revPBE predicts that SrMg3SiN4 in I41/a has a formation energy per atom of -0.84 eV per atom.